Compound & Space group & System & Method & Remark & Result \\
\hline
BaPtGe & P2$_1$3, #198 & free holes & HSE06 with spin–orbit coupling & - & S (900 K, doping 1e+18 cm⁻³) 17 μV/K; S (900 K, doping 1e+19 cm⁻³) 17 μV/K; S (900 K, doping 1e+20 cm⁻³) 17 μV/K; S (900 K, doping 1e+21 cm⁻³) 18 μV/K \\
AgZn$_2$GaTe$_4$ & I$\bar{4}$2m, #121 & free holes & r2SCAN with spin–orbit coupling & - & S (900 K, doping 1e+18 cm⁻³) 612 μV/K; S (900 K, doping 1e+19 cm⁻³) 418 μV/K; S (900 K, doping 1e+20 cm⁻³) 230 μV/K; S (900 K, doping 1e+21 cm⁻³) 92 μV/K \\
GaO & P4$_1$2$_1$2, #92 & n-type conduction & HSE06 with spin–orbit coupling & - & S (900 K, doping 1e+18 cm⁻³) -769 μV/K; S (900 K, doping 1e+19 cm⁻³) -571 μV/K; S (900 K, doping 1e+20 cm⁻³) -374 μV/K; S (900 K, doping 1e+21 cm⁻³) -187 μV/K \\
Cu2CdSiSe4 & I-42m & holes & HSE06 with spin–orbit coupling & - & S (900 K, doping 1e+18 cm⁻³) 720 μV/K; S (900 K, doping 1e+19 cm⁻³) 522 μV/K; S (900 K, doping 1e+20 cm⁻³) 330 μV/K; S (900 K, doping 1e+21 cm⁻³) 166 μV/K \\
Sr$_2$Bi$_2$O$_2$Te$_3$ & C2/m, #12 & free holes & r2SCAN with spin–orbit coupling & The undoped crystal's own electrons and holes change the coefficient by 10 μV/K or more up to 10¹⁹ per cm³ at 900 K, and the second set's often at heavier doping and lower temperature too. Those values hang on the gap, and on giving electrons and holes the same relaxation time. r2SCAN usually makes a gap too narrow. HSE06 gives these bands a gap of 0.84 eV & S (900 K, doping 1e+18 cm⁻³) 269 μV/K; S (900 K, doping 1e+19 cm⁻³) 403 μV/K; S (900 K, doping 1e+20 cm⁻³) 238 μV/K; S (900 K, doping 1e+21 cm⁻³) 83 μV/K \\
AgMg$_2$GaSe$_4$ & I$\bar{4}$2m, #121 & n-type conduction & HSE06 with spin–orbit coupling & - & S (900 K, doping 1e+18 cm⁻³) -418 μV/K; S (900 K, doping 1e+19 cm⁻³) -227 μV/K; S (900 K, doping 1e+20 cm⁻³) -82 μV/K \\
SrH4P2O6 & P-1 & electrons & HSE06 with spin–orbit coupling & - & S (900 K, doping 1e+18 cm⁻³) -798 μV/K; S (900 K, doping 1e+19 cm⁻³) -600 μV/K; S (900 K, doping 1e+20 cm⁻³) -402 μV/K; S (900 K, doping 1e+21 cm⁻³) -204 μV/K \\
thortveitite-type Sc2Ge2O7 & C2/m & electrons & r2SCAN with spin–orbit coupling & - & S (900 K, doping 1e+18 cm⁻³) -786 μV/K; S (900 K, doping 1e+19 cm⁻³) -587 μV/K; S (900 K, doping 1e+20 cm⁻³) -390 μV/K; S (900 K, doping 1e+21 cm⁻³) -202 μV/K \\